Calculated properties

Q: What does PBEsol on HSE06 geometries give for the Si-Al pair (Si_{Hf}–Al_{Hf}) in polar orthorhombic hafnium oxide (space group Pca2_1, #29) (charge 0, spin 1/2, about C1 symmetry, nucleus: Al with 5 O at 1.86 to 1.95 Å, part of the defect, 1.95 Å from the atom with the most spin) (remark: a lower, rearranged state exists; the electron may be partly the host's own; the isotropic part lacks core polarization)?
A: The isotropic hyperfine parameter a for ²⁷Al is -22.5 MHz and the ²⁷Al dipolar hyperfine coupling b (A_∥ = a_iso + 2b) is 0.64 MHz.

Task: estimate the PBEsol on HSE06 geometries result for Ca on Al's site next to F on O's site in α-Al2O3 (space group R-3c) (charge +2, spin 1, about C1 symmetry, nucleus: Al with 6 O at 1.80 to 2.04 Å, 6.44 Å from the atom with the most spin) (remark: the isotropic part lacks core polarization).
Answer: isotropic hyperfine parameter a for ²⁷Al -6.41 MHz and ²⁷Al dipolar hyperfine coupling b (A_∥ = a_iso + 2b) -0.35 MHz